Relaxed structures from a DFT study of an O vacancy near the interface of amorphous La2O3 on amorphous SiO2

They can include metastable forms and reference structures, such as a clean host or a free molecule. Learned potentials proposed many of the starting structures, and made any amorphous part.

A periodic cell (La36O123Si35, charge +2), relaxed in r2SCAN:
194
Lattice="11 0 0 0 11 0 0 0 26.0342" pbc="T T T"
Si 1.211 3.803 0.043
La 4.705 10.403 0.122
O 0.908 8.139 0.245
O 5.711 8.094 0.292
La 1.264 0.814 0.452
O 7.222 10.89 0.476
O 10.941 3.047 0.721
La 8.485 3.058 0.697
O 2.551 3.277 0.88
La 10.218 6.457 0.93
O 2.849 10.349 1.119
La 2.681 6.945 1.446
O 6.061 3.272 1.519
O 8.689 4.947 2.148
O 5.286 10.472 2.429
O 8.627 1.769 2.544
La 7.114 8.903 2.503
O 0.748 6.036 2.63
O 9.45 8.336 2.559
O 1.092 0.754 2.797
La 6.419 5.239 2.9
O 4.052 5.646 2.89
La 2.706 3.712 3.388
O 2.629 8.214 3.434
La 9.947 10.884 3.362
La 6.322 1.43 3.469
La 3.01 10.598 3.529
O 3.991 1.968 3.862
O 6.348 7.409 4.067
La 9.668 3.821 4.157
La 0.127 7.495 4.305
O 7.755 10.244 4.331
O 7.014 3.831 4.532
O 0.963 3.493 4.915
O 9.919 1.591 5.013
La 3.955 7.098 4.99
O 0.184 9.776 5.016
O 3.598 4.804 5.569
O 9.998 5.666 5.583
O 6.156 1.328 5.799
La 1.031 1.373 5.976
O 2.862 10.648 5.98
O 1.774 7.272 6.118
La 7.343 8.555 6.123
La 5.386 3.486 6.305
La 8.34 1.044 6.575
La 1.438 5.011 6.806
O 5.161 8.201 6.842
La 1.266 9.318 7.162
O 8.65 3.11 7.627
O 10.545 0.214 7.704
O 8.919 7.942 7.717
O 7.318 10.278 7.691
La 4.794 10.588 7.68
O 1.43 2.738 7.806
La 8.801 5.603 7.775
O 6.277 4.995 8.021
O 5.017 2.067 8.33
O 10.909 5.226 8.607
O 2.715 10.076 8.682
O 2.895 5.362 8.834
La 4.8 6.808 9.072
La 9.301 9.812 9.18
La 10.509 2.838 9.298
La 6.981 3.016 9.384
La 3.127 2.913 9.46
O 5.108 9.16 9.78
O 8.792 1.381 10.067
O 8.579 4.572 10.157
La 1.172 6.085 10.469
O 0.12 8.579 10.458
O 1.129 3.683 10.786
La 2.863 9.86 10.914
O 2.628 1.246 11.024
O 6.132 6.599 11.095
O 3.191 7.281 11.077
O 8.511 9.833 11.405
O 4.166 3.84 11.557
O 6.513 2.438 11.658
La 6.369 8.889 11.657
La 8.046 5.394 12.176
La 8.474 1.129 12.29
O 4.899 10.62 12.412
Si 5.369 3.223 12.479
La 10.3 8.77 12.648
La 1.972 2.625 12.672
O 10.639 6.277 12.665
La 4.25 6.152 12.791
O 0.001 1.419 12.994
O 1.59 9.668 13.084
O 8.883 3.374 13.207
O 5.996 4.506 13.232
O 1.957 5.126 13.166
O 8.174 7.676 13.323
O 4.595 2.137 13.459
Si 4.769 0.52 13.724
Si 0.58 5.649 13.834
O 5.673 7.796 13.861
O 9.51 10.661 14.047
Si 10.612 0.763 14.441
O 3.377 0.186 14.489
Si 2.086 10.189 14.519
O 6.149 0.377 14.618
O 10.815 4.455 14.649
Si 7.127 7.805 14.568
Si 9.493 3.481 14.69
O 0.951 6.84 14.929
O 0.907 0.106 15.202
O 9.957 2.03 15.281
O 3.54 6.353 15.407
O 2.53 8.893 15.402
O 7.368 9.168 15.429
O 8.312 4.096 15.637
O 7.42 6.582 15.597
Si 2.24 7.356 15.758
Si 6.713 10.551 15.912
O 5.675 4.742 16.148
Si 7.268 5.146 16.29
Si 4.262 5.39 16.565
O 7.771 0.424 16.784
O 3.14 4.266 16.902
O 5.427 10.255 16.857
O 2.112 7.293 17.375
O 1.015 2.819 17.707
O 4.512 6.363 17.837
O 7.671 5.215 17.869
Si 8.268 1.181 18.12
Si 2.412 3.509 18.134
O 9.882 1.331 18.178
O 7.585 2.642 18.284
Si 3.378 7.389 18.397
Si 5.209 9.864 18.398
O 3.961 8.871 18.519
O 3.46 2.381 18.625
Si 10.789 2.554 18.739
O 9.836 3.868 18.841
Si 8.22 4.04 18.827
O 6.583 9.167 18.972
O 4.865 0.191 19.265
O 1.971 4.544 19.317
O 7.842 0.378 19.468
Si 3.792 1.282 19.757
O 2.941 6.907 19.852
Si 7.662 9.863 19.956
O 9.143 9.204 20.111
O 2.437 0.523 20.22
O 0.406 2.211 20.216
O 7.749 4.353 20.344
Si 2.519 5.496 20.497
O 4.433 2.097 21.007
Si 1.136 1.027 21.053
O 3.795 4.727 21.095
O 0.476 8.258 21.09
Si 10.349 9.4 21.189
O 0.048 10.84 21.17
O 6.948 9.814 21.428
O 1.528 5.953 21.711
Si 4.438 3.472 21.845
Si 7.496 4.101 21.894
O 5.928 3.906 22.224
Si 1.438 7.517 22.171
O 2.968 8.136 22.215
O 1.702 1.518 22.495
O 8.196 2.73 22.458
O 9.599 9.265 22.63
O 8.011 5.348 22.778
Si 6.343 10.294 22.796
O 6.401 0.86 23.106
O 3.639 3.22 23.243
O 4.867 9.779 23.165
Si 3.959 8.427 23.434
Si 7.482 1.955 23.678
O 0.862 7.799 23.661
Si 2.488 2.147 23.767
O 5.053 7.303 23.803
Si 8.949 8.803 23.968
O 7.412 9.683 23.997
Si 8.191 5.741 24.331
O 8.782 7.285 24.298
O 8.618 1.04 24.493
O 1.388 2.995 24.616
O 0.96 10.321 24.715
O 6.8 2.85 24.79
O 3.079 8.695 24.788
O 3.309 1.263 24.86
Si 1.365 8.805 24.898
O 6.77 5.873 25.133
O 9.181 4.915 25.232
Si 5.462 6.838 25.335
O 9.343 9.605 25.342
Si 8.147 10.705 25.277
La 4.709 3.54 25.786
O 4.344 5.847 25.924
O 1.183 5.386 25.997

A periodic cell (La36O123Si35, charge +1, net moment 1 μB), relaxed in r2SCAN:
194
Lattice="11 0 0 0 11 0 0 0 26.0342" pbc="T T T"
Si 1.439 3.983 0.009
O 5.773 8.28 0.068
O 4.753 5.873 0.159
O 0.902 8.143 0.386
La 1.465 1.089 0.676
La 8.762 2.947 0.741
O 2.791 3.371 0.759
O 0.172 3.494 0.905
La 10.359 6.284 0.965
O 2.952 10.451 1.136
O 8.872 10.748 1.068
O 6.206 3.345 1.459
La 2.863 7.07 1.46
O 5.604 10.755 2.061
O 8.847 4.904 2.239
La 7.397 9.009 2.282
O 9.506 7.988 2.519
O 1.06 6.077 2.631
O 8.698 2.068 2.81
La 6.525 5.384 2.763
O 1.405 1.04 2.99
O 4.141 5.718 2.951
La 10.079 0.064 3.282
La 6.437 1.603 3.394
La 2.726 3.851 3.37
O 2.953 8.387 3.382
La 3.278 10.702 3.522
O 6.45 7.564 3.921
O 4.136 2.177 3.988
La 0.139 7.501 4.239
O 7.963 10.276 4.216
La 9.602 3.884 4.274
O 6.971 4.044 4.508
O 0.989 3.645 4.914
O 0.272 9.762 4.86
O 10.095 1.615 5.04
La 4.067 7.129 4.97
O 3.585 4.854 5.593
O 9.993 5.817 5.636
O 6.353 1.406 5.71
La 1.208 1.499 5.859
O 2.976 10.728 5.944
O 1.845 7.327 6.037
La 7.461 8.58 5.973
La 5.362 3.463 6.186
La 8.476 1.022 6.531
La 1.459 5.115 6.792
O 5.313 8.207 6.788
La 1.309 9.387 7.029
O 8.738 3.143 7.547
O 7.38 10.293 7.615
O 10.62 0.141 7.69
O 8.933 7.965 7.723
La 4.891 10.516 7.716
O 1.476 2.794 7.768
La 8.804 5.651 7.785
O 6.272 4.965 8.044
O 5.021 2.022 8.275
O 10.917 5.275 8.62
O 2.814 9.826 8.634
O 2.912 5.41 8.848
La 4.845 6.806 9.047
La 10.547 2.862 9.24
La 9.315 9.805 9.163
La 7.006 2.988 9.27
La 3.168 2.947 9.399
O 5.231 9.123 9.755
O 8.839 1.359 10.008
O 8.589 4.523 10.141
La 1.18 6.104 10.463
O 0.166 8.611 10.528
O 1.141 3.704 10.753
O 2.572 1.224 10.903
La 2.76 9.808 10.88
O 6.135 6.574 11.103
O 3.206 7.301 11.131
O 8.485 9.813 11.416
O 4.135 3.822 11.537
O 6.495 2.43 11.568
La 6.342 8.86 11.692
La 8.02 5.356 12.144
La 8.486 1.144 12.227
Si 5.356 3.19 12.423
O 4.766 10.537 12.389
La 1.969 2.598 12.595
O 10.638 6.263 12.633
La 10.262 8.759 12.677
La 4.225 6.11 12.809
O 10.967 1.479 13.006
O 1.531 9.701 13.096
O 5.971 4.455 13.21
O 1.922 5.075 13.215
O 8.783 3.364 13.267
O 4.579 2.082 13.38
O 8.164 7.586 13.381
Si 4.705 0.47 13.68
Si 0.537 5.637 13.835
O 5.655 7.704 13.897
O 9.48 10.701 14.024
Si 10.57 0.807 14.444
O 3.327 0.2 14.497
O 6.097 0.3 14.541
Si 2.028 10.213 14.532
Si 7.104 7.731 14.611
Si 9.413 3.505 14.739
O 10.711 4.506 14.673
O 0.903 6.857 14.909
O 0.858 0.142 15.213
O 9.92 2.059 15.307
O 3.481 6.381 15.43
O 2.454 8.917 15.425
O 7.332 9.13 15.411
O 8.256 4.114 15.724
O 7.377 6.582 15.729
Si 2.172 7.373 15.768
Si 6.674 10.518 15.855
O 5.594 4.764 16.195
Si 7.194 5.135 16.399
O 7.786 0.406 16.627
Si 4.194 5.443 16.611
O 5.408 10.275 16.841
O 3.053 4.354 16.989
O 2.024 7.295 17.386
O 0.884 2.988 17.764
O 4.45 6.441 17.862
Si 8.238 1.168 17.968
O 7.512 5.158 18.01
O 9.845 1.357 18.108
O 7.506 2.603 18.089
Si 2.314 3.59 18.207
Si 3.285 7.44 18.415
Si 5.097 9.911 18.376
O 3.819 8.946 18.468
O 3.31 2.393 18.619
Si 10.678 2.582 18.77
Si 8.038 3.907 18.897
O 9.661 3.832 18.973
O 6.415 9.187 19.024
O 4.753 0.26 19.203
O 7.77 0.389 19.294
O 1.959 4.565 19.465
Si 3.695 1.326 19.761
O 2.876 6.967 19.884
Si 7.479 9.973 19.961
O 0.306 2.18 20.222
O 8.91 9.236 20.184
O 2.376 0.546 20.283
O 7.479 3.872 20.422
Si 2.506 5.572 20.602
O 4.347 2.184 20.979
Si 1.028 0.998 21.065
O 10.986 10.773 21.118
O 3.832 4.856 21.197
O 0.14 8.162 21.173
Si 10.127 9.42 21.249
O 6.698 10.264 21.348
O 1.462 5.991 21.792
Si 4.356 3.507 21.897
Si 7.399 3.604 22.009
Si 1.181 7.54 22.242
O 2.644 8.274 22.206
O 1.509 1.493 22.543
O 7.928 2.131 22.49
O 5.839 3.739 22.476
O 9.42 9.464 22.696
O 8.198 4.732 22.817
Si 6.252 9.957 22.836
O 4.663 9.734 23.069
O 3.446 3.259 23.217
O 7.033 8.668 23.401
Si 3.601 8.565 23.45
O 8.995 7.002 23.71
O 0.64 7.885 23.748
O 6.563 0.223 23.8
Si 2.356 2.158 23.763
Si 8.622 8.555 23.752
Si 7.672 1.431 23.947
O 4.428 7.294 23.99
Si 8.213 5.646 24.148
O 9.03 0.795 24.595
O 6.684 6.06 24.576
O 1.306 3.005 24.681
O 2.688 9.153 24.688
O 3.194 1.206 24.765
O 7.02 2.454 24.986
Si 1.067 8.85 25.02
O 0.229 10.288 25.125
Si 5.473 6.95 25.223
O 8.931 9.16 25.208
O 8.943 4.991 25.394
La 4.994 3.613 25.676
Si 9.611 10.636 25.662
O 1.51 5.546 25.828
La 4.752 10.54 25.987

A periodic cell (La36O123Si35, charge +2), relaxed in r2SCAN:
194
Lattice="11 0 0 0 11 0 0 0 26.0342" pbc="T T T"
Si 1.427 3.972 0.027
O 4.64 5.798 0.117
O 5.751 8.172 0.183
O 0.921 8.257 0.354
O 10.075 0.438 0.704
La 1.534 1.085 0.695
La 8.776 2.914 0.775
O 2.786 3.385 0.778
O 0.18 3.432 0.918
La 10.337 6.311 0.941
O 3.213 10.704 1.306
O 6.163 3.293 1.428
La 2.848 7 1.47
O 6.234 10.8 1.693
O 8.82 4.913 2.254
O 9.537 8.125 2.434
La 7.341 8.858 2.415
O 0.975 6.127 2.642
La 6.44 5.307 2.719
O 8.591 1.97 2.815
O 1.223 1.085 2.934
O 4.072 5.631 2.963
La 10.015 0.045 3.28
La 6.291 1.582 3.343
La 2.624 3.761 3.415
O 3.058 8.351 3.352
La 2.852 10.62 3.752
O 3.98 2.037 3.963
O 6.399 7.452 3.973
La 0.067 7.498 4.24
La 9.49 3.853 4.329
O 8.001 10.088 4.341
O 6.865 3.98 4.456
O 0.569 9.83 4.67
O 0.862 3.63 4.966
La 4.043 7.041 4.984
O 10.002 1.546 5.054
O 3.51 4.761 5.607
O 9.861 5.844 5.613
O 6.311 1.383 5.664
La 1.064 1.487 6.014
O 1.784 7.285 5.96
La 7.41 8.503 6.079
La 5.325 3.433 6.218
O 2.887 10.771 6.188
La 8.375 0.994 6.554
La 1.395 5.106 6.813
O 5.238 8.171 6.825
La 1.286 9.29 7.101
O 8.694 3.143 7.532
O 10.633 0.074 7.632
O 7.314 10.255 7.644
O 1.387 2.824 7.841
La 8.742 5.647 7.824
O 8.951 7.968 7.785
La 4.838 10.466 7.798
O 6.229 4.94 8.04
O 4.994 2.004 8.284
O 10.866 5.309 8.644
O 2.827 9.379 8.674
O 2.853 5.44 8.851
La 4.752 6.877 9.096
La 9.299 9.816 9.208
La 10.486 2.931 9.326
La 6.96 2.98 9.292
La 3.142 2.984 9.405
O 5.257 9.162 9.8
O 8.816 1.347 10.003
O 8.559 4.512 10.154
La 1.163 6.138 10.486
O 0.163 8.663 10.561
O 2.535 1.208 10.837
O 1.133 3.731 10.777
La 2.701 9.786 10.923
O 6.111 6.592 11.136
O 3.193 7.3 11.17
O 8.479 9.822 11.445
O 4.132 3.807 11.534
O 6.479 2.396 11.585
La 6.33 8.875 11.748
La 8.476 1.142 12.249
La 7.996 5.372 12.17
Si 5.345 3.172 12.43
O 4.708 10.522 12.421
La 1.968 2.588 12.592
O 10.639 6.273 12.646
La 10.249 8.768 12.722
La 4.226 6.103 12.846
O 10.986 1.458 13.017
O 1.53 9.696 13.126
O 8.806 3.37 13.249
O 5.968 4.438 13.211
O 1.922 5.066 13.221
O 4.553 2.076 13.387
O 8.152 7.606 13.389
Si 4.682 0.466 13.706
Si 0.542 5.638 13.843
O 5.65 7.704 13.935
O 9.466 10.71 14.039
O 3.31 0.214 14.538
O 6.091 0.298 14.54
Si 10.571 0.801 14.46
Si 7.105 7.745 14.635
Si 2.026 10.207 14.565
Si 9.422 3.504 14.73
O 10.715 4.509 14.679
O 0.912 6.857 14.916
O 0.839 0.116 15.242
O 9.925 2.062 15.305
O 3.483 6.359 15.44
O 2.474 8.906 15.438
O 7.336 9.145 15.432
O 8.251 4.098 15.702
O 7.407 6.584 15.726
Si 2.183 7.363 15.778
Si 6.676 10.539 15.868
O 5.617 4.766 16.19
Si 7.215 5.136 16.388
O 7.776 0.445 16.638
Si 4.211 5.424 16.617
O 5.411 10.3 16.854
O 3.091 4.314 16.994
O 2.042 7.291 17.395
O 0.922 2.947 17.778
O 4.466 6.424 17.865
Si 8.251 1.177 17.991
O 7.567 5.173 17.985
O 9.859 1.36 18.102
O 7.521 2.609 18.167
Si 2.352 3.552 18.213
Si 3.311 7.435 18.412
Si 5.137 9.9 18.388
O 3.86 8.933 18.477
O 3.352 2.365 18.651
Si 10.706 2.563 18.781
Si 8.082 3.944 18.903
O 9.702 3.825 18.993
O 6.476 9.163 18.986
O 4.8 0.228 19.254
O 7.823 0.355 19.306
O 1.988 4.542 19.458
Si 3.74 1.303 19.796
O 2.894 6.962 19.88
Si 7.547 9.921 19.937
O 0.324 2.139 20.233
O 8.983 9.206 20.207
O 2.417 0.529 20.324
O 7.506 4.044 20.418
Si 2.559 5.55 20.575
O 4.407 2.168 21.01
Si 1.062 0.982 21.096
O 3.905 4.848 21.138
O 0.225 8.147 21.18
O 0.02 10.754 21.211
Si 10.185 9.38 21.287
O 6.764 10.149 21.334
O 1.547 5.961 21.793
Si 4.405 3.52 21.886
Si 7.433 3.77 21.996
Si 1.289 7.513 22.219
O 2.744 8.271 22.204
O 8.007 2.302 22.424
O 5.875 3.798 22.493
O 1.554 1.501 22.563
O 9.474 9.351 22.747
O 8.195 4.936 22.811
Si 6.327 9.975 22.835
O 4.742 9.766 23.098
O 3.468 3.307 23.198
Si 3.709 8.558 23.443
O 7.064 8.709 23.528
O 6.694 0.294 23.697
O 0.755 7.812 23.735
Si 7.772 1.529 23.835
Si 2.405 2.187 23.763
Si 8.637 8.614 23.896
O 4.547 7.289 23.964
O 9.014 7.082 24.137
O 9.209 0.909 24.331
Si 8.237 5.646 24.262
O 1.337 3.012 24.685
O 6.708 5.977 24.741
O 2.806 9.116 24.708
O 3.292 1.278 24.772
O 0.405 10.31 24.792
Si 1.176 8.835 24.944
O 7.127 2.461 24.959
Si 5.457 6.886 25.279
O 8.936 9.44 25.278
Si 9.89 10.774 25.295
O 9.019 4.869 25.394
La 4.987 3.541 25.615
O 1.442 5.545 25.873
La 4.894 10.529 25.976

A periodic cell (La36O123Si35), relaxed in r2SCAN:
194
Lattice="11 0 0 0 11 0 0 0 26.0342" pbc="T T T"
Si 9.005 10.886 0.027
Si 1.304 3.873 0.06
La 4.931 10.463 0.07
O 5.712 8.101 0.249
La 1.291 0.841 0.44
O 0.95 8.21 0.356
La 8.642 3.029 0.712
O 7.496 10.872 0.718
O 2.684 3.362 0.824
O 0.069 3.208 0.877
La 10.277 6.498 0.87
O 3.027 10.524 1.058
La 2.777 6.966 1.378
O 6.077 3.254 1.527
O 8.746 5.016 2.143
La 7.236 8.948 2.42
O 5.37 10.503 2.434
O 0.842 6.072 2.574
O 9.53 8.334 2.583
O 8.653 2.017 2.76
La 6.457 5.284 2.809
O 1.233 0.86 2.865
O 4.092 5.7 2.908
La 2.751 3.762 3.313
La 10.02 10.985 3.256
La 6.387 1.478 3.391
O 2.699 8.265 3.368
La 3.123 10.61 3.455
O 4.062 2.1 4.007
O 6.396 7.454 4.027
La 9.694 3.875 4.116
La 0.199 7.552 4.211
O 7.885 10.278 4.323
O 6.995 3.967 4.532
O 1.02 3.583 4.848
La 4.013 7.127 4.939
O 0.284 9.836 4.928
O 10.075 1.628 5.001
O 3.605 4.871 5.57
O 10.045 5.73 5.592
O 6.272 1.36 5.747
La 1.185 1.434 5.797
La 7.413 8.535 6.042
O 2.986 10.647 5.954
O 1.823 7.317 6.081
La 5.359 3.446 6.186
La 8.439 0.995 6.453
La 1.454 5.065 6.736
O 5.255 8.169 6.832
La 1.309 9.384 7.067
O 8.722 3.071 7.58
O 7.38 10.28 7.637
La 4.857 10.551 7.649
O 10.593 0.181 7.711
O 1.503 2.741 7.713
La 8.824 5.579 7.723
O 8.908 7.91 7.733
O 6.282 4.94 8.027
O 5.024 2.009 8.287
O 10.925 5.199 8.573
O 2.789 9.97 8.649
O 2.916 5.369 8.825
La 4.846 6.776 9.014
La 9.307 9.798 9.142
La 10.566 2.766 9.174
La 7.018 2.96 9.273
La 3.166 2.917 9.38
O 5.174 9.115 9.774
O 8.861 1.337 10.04
O 8.585 4.524 10.121
La 1.176 6.055 10.416
O 0.143 8.55 10.479
O 1.145 3.654 10.726
O 2.635 1.21 10.932
La 2.862 9.805 10.869
O 6.143 6.558 11.085
O 3.2 7.261 11.094
O 8.51 9.796 11.399
O 4.167 3.804 11.522
O 6.527 2.413 11.581
La 6.376 8.839 11.658
La 8.048 5.339 12.117
La 8.507 1.121 12.235
Si 5.384 3.18 12.42
O 4.862 10.544 12.407
La 1.99 2.581 12.584
O 10.665 6.239 12.626
La 10.302 8.736 12.629
La 4.252 6.099 12.766
O 0.003 1.433 12.992
O 1.575 9.682 13.061
O 8.841 3.351 13.24
O 6 4.451 13.199
O 1.958 5.055 13.187
O 8.197 7.589 13.348
O 4.615 2.084 13.395
Si 4.757 0.474 13.697
Si 0.579 5.615 13.816
O 5.689 7.701 13.872
O 9.513 10.661 14.02
Si 10.606 0.766 14.43
O 3.361 0.188 14.477
Si 2.071 10.189 14.498
O 6.126 0.321 14.598
Si 7.14 7.731 14.58
Si 9.467 3.477 14.713
O 10.769 4.474 14.661
O 0.955 6.83 14.894
O 0.895 0.097 15.196
O 9.961 2.028 15.285
O 3.533 6.348 15.407
O 2.524 8.888 15.371
O 7.365 9.124 15.396
O 8.304 4.085 15.691
O 7.429 6.566 15.682
Si 2.233 7.351 15.736
Si 6.725 10.509 15.883
O 5.658 4.746 16.18
Si 7.256 5.122 16.362
Si 4.249 5.41 16.588
O 7.836 0.389 16.669
O 3.124 4.3 16.948
O 5.481 10.244 16.887
O 2.089 7.307 17.352
O 0.98 2.894 17.726
O 4.491 6.407 17.843
Si 8.301 1.144 18.014
O 7.606 5.153 17.961
O 9.91 1.329 18.108
O 7.578 2.585 18.157
Si 2.386 3.546 18.177
Si 3.342 7.426 18.394
Si 5.192 9.884 18.428
O 3.914 8.914 18.492
O 3.41 2.393 18.646
Si 10.764 2.55 18.747
O 9.767 3.826 18.906
Si 8.144 3.929 18.879
O 6.514 9.166 19.076
O 4.832 0.236 19.243
O 7.869 0.348 19.341
O 1.965 4.563 19.377
Si 3.766 1.308 19.787
O 2.887 6.953 19.845
Si 7.588 9.934 20.029
O 0.381 2.176 20.208
O 2.431 0.528 20.263
O 9.017 9.212 20.297
O 7.622 4.021 20.407
Si 2.523 5.543 20.534
O 4.404 2.154 21.019
Si 1.103 1.005 21.076
O 3.858 4.816 21.074
O 0.041 10.804 21.168
O 0.295 8.207 21.251
Si 10.236 9.425 21.37
O 6.801 10.2 21.409
O 1.505 5.943 21.741
Si 4.401 3.529 21.868
Si 7.46 3.799 21.996
Si 1.33 7.487 22.271
O 2.841 8.13 22.251
O 5.882 3.852 22.38
O 1.633 1.543 22.51
O 8.028 2.354 22.505
O 8.154 5.011 22.792
O 9.55 9.468 22.821
Si 6.298 10.107 22.909
O 4.739 9.72 23.105
O 3.485 3.345 23.194
Si 3.86 8.396 23.459
O 6.402 0.543 23.641
O 7.151 9.015 23.733
Si 2.44 2.194 23.762
O 4.89 7.208 23.805
O 0.831 7.742 23.786
Si 7.591 1.644 23.919
O 8.989 7.159 24.01
Si 8.736 8.743 23.996
Si 8.312 5.697 24.248
O 8.826 0.898 24.666
O 1.33 2.976 24.669
O 0.928 10.327 24.738
O 3.349 1.334 24.783
O 3.037 8.69 24.841
O 6.963 2.733 24.905
O 6.864 5.961 24.973
Si 1.334 8.819 24.959
O 9.223 4.915 25.28
Si 5.521 6.834 25.284
O 9.127 9.308 25.447
La 4.837 3.491 25.694
O 1.292 5.451 25.924
O 4.532 5.778 25.998

A periodic cell (La36O123Si35), relaxed in r2SCAN:
194
Lattice="11 0 0 0 11 0 0 0 26.0342" pbc="T T T"
O 5.615 8.282 0.139
Si 1.555 3.732 0.161
O 1.134 8.115 0.237
La 0.685 0.651 0.276
La 8.704 3.087 0.75
La 10.646 6.258 0.786
O 2.713 10.63 0.794
O 2.889 3.168 0.94
Si 9.535 9.451 0.907
O 0.201 3.33 0.96
La 3.117 7.283 1.296
O 8.095 10.128 1.318
O 6.251 3.547 1.524
O 5.223 0.266 1.94
O 9.725 8.231 2.083
O 9.06 5.085 2.385
O 1.306 6.392 2.632
La 6.392 9.265 2.557
O 0.838 0.629 2.73
La 6.619 5.591 2.713
O 8.53 2.046 2.847
O 4.247 5.915 2.899
O 3.916 8.781 3.028
La 3.023 0.005 3.094
La 2.64 4.28 3.263
La 6.25 1.876 3.381
La 9.703 10.943 3.4
O 3.553 2.286 4.164
La 10.747 7.264 4.195
O 6.468 7.515 4.175
La 9.401 3.844 4.381
O 6.791 4.17 4.417
O 7.426 10.405 4.354
O 0.812 4.056 4.788
La 4.04 7.388 4.932
O 10.18 1.618 5.071
O 10.037 9.263 5.217
La 1.42 1.805 5.509
O 2.383 10.641 5.506
O 3.563 5.124 5.566
O 9.438 5.949 5.63
O 6.377 1.747 5.702
O 1.584 7.448 5.785
La 7.653 8.521 6
La 5.305 3.68 6.237
La 8.402 0.965 6.442
La 1.505 5.266 6.803
O 5.259 8.186 6.889
La 1.031 9.511 6.883
O 1.598 2.851 7.575
O 8.74 3.067 7.556
O 7.356 10.342 7.685
La 4.92 10.377 7.842
O 10.527 0.253 7.876
La 8.72 5.622 7.936
O 6.212 4.907 8.111
O 8.703 7.896 8.089
O 5.024 1.955 8.296
O 2.707 9.715 8.475
O 10.926 5.252 8.574
O 2.918 5.389 8.804
La 10.61 2.62 9.012
La 4.833 6.787 9.047
La 3.185 2.9 9.325
La 7.023 2.854 9.275
La 9.249 9.828 9.266
O 5.131 9.152 9.82
O 8.876 1.348 10.085
O 8.489 4.505 10.167
La 1.137 5.967 10.464
O 1.125 3.588 10.65
O 0.174 8.664 10.609
O 2.548 1.131 10.781
La 2.629 9.711 10.772
O 6.081 6.582 11.142
O 3.145 7.222 11.1
O 4.141 3.739 11.495
O 8.442 9.808 11.51
O 6.504 2.345 11.585
La 6.311 8.846 11.767
La 8 5.32 12.16
La 8.528 1.149 12.288
Si 5.353 3.122 12.405
La 1.976 2.501 12.496
O 4.737 10.47 12.476
O 10.615 6.204 12.618
La 10.265 8.731 12.725
La 4.222 6.057 12.768
O 0.009 1.438 13.071
O 1.895 4.994 13.134
O 1.531 9.732 13.073
O 5.954 4.399 13.183
O 8.805 3.354 13.317
O 4.578 2.036 13.382
O 8.174 7.533 13.418
Si 4.697 0.434 13.742
Si 0.542 5.583 13.8
O 5.668 7.617 13.94
O 9.489 10.679 14.069
O 3.302 0.221 14.549
Si 10.596 0.763 14.503
Si 2.042 10.188 14.521
O 6.062 0.272 14.648
O 10.74 4.491 14.705
Si 7.118 7.673 14.652
Si 9.454 3.48 14.782
O 0.949 6.83 14.833
O 0.853 0.039 15.269
O 9.965 2.035 15.346
O 2.549 8.854 15.314
O 3.496 6.282 15.363
O 7.343 9.095 15.412
Si 2.229 7.327 15.688
O 8.305 4.075 15.78
O 7.415 6.547 15.795
Si 6.739 10.488 15.917
O 5.643 4.703 16.164
Si 7.227 5.085 16.442
O 7.899 0.378 16.612
Si 4.237 5.379 16.559
O 3.127 4.271 16.955
O 5.594 10.238 17.026
O 2.091 7.309 17.303
O 0.926 2.97 17.736
O 4.502 6.427 17.765
Si 8.33 1.079 17.999
O 9.927 1.322 18.108
O 7.495 5.056 18.058
O 7.546 2.483 18.186
Si 2.389 3.495 18.168
Si 3.356 7.44 18.33
O 3.923 8.922 18.468
Si 5.225 9.862 18.546
O 3.348 2.256 18.555
Si 10.735 2.564 18.764
Si 8.059 3.821 18.956
O 9.687 3.791 18.969
O 4.832 0.208 19.35
O 7.934 0.201 19.279
O 6.467 9.112 19.31
O 2.091 4.476 19.427
Si 3.716 1.276 19.788
O 2.906 6.947 19.77
Si 7.638 9.894 20.142
O 0.382 2.185 20.204
O 2.395 0.492 20.293
O 9.04 9.126 20.432
O 7.522 3.808 20.483
Si 2.663 5.536 20.496
O 4.296 2.213 20.973
O 4.068 4.915 21.007
Si 1.069 1.007 21.087
O 0.42 8.247 21.243
O 10.986 10.829 21.18
Si 10.299 9.401 21.449
O 6.996 10.337 21.554
O 1.653 5.938 21.7
Si 4.374 3.569 21.844
Si 7.405 3.575 22.085
Si 1.486 7.484 22.192
O 2.989 8.181 22.163
O 1.575 1.558 22.52
O 5.829 3.656 22.506
O 8.025 2.175 22.618
O 8.095 4.785 22.86
O 3.283 3.537 23.043
O 9.724 9.431 22.958
Si 6.59 10.032 23.062
O 4.981 9.717 23.166
Si 4.018 8.407 23.374
O 9.184 6.931 23.532
Si 2.469 2.256 23.677
O 4.969 7.166 23.74
O 1.011 7.613 23.725
O 7.352 8.772 23.706
O 6.856 0.295 24.026
Si 8.931 8.457 23.966
Si 7.87 1.615 24.172
Si 8.409 5.656 24.168
O 3.61 1.442 24.463
O 0.951 10.214 24.538
O 3.15 8.747 24.724
O 1.43 2.856 24.776
Si 1.448 8.754 24.84
O 9.206 1.402 25.018
O 6.961 2.66 25.022
O 7.066 6.186 24.955
Si 5.66 6.957 25.231
O 9.277 4.939 25.293
O 9.304 8.519 25.531
La 4.931 3.58 25.707
La 4.582 10.723 25.755
O 1.709 5.314 26.017
O 4.764 5.868 26.029
